First-principles data

Calculations on an extra Ar atom in amorphous Ru50Ta50 (mean over cells) with DFT (r2SCAN) (remark: not checked against measurements; a site's energy may be too low, if the glass itself settled; a most stable site has a host atom moved to another place, and a lower one may have been missed; the chain of hops may not join up in DFT; a learned potential made the glass) yield a zero-point correction to the activation energy of diffusion of 0.00 eV.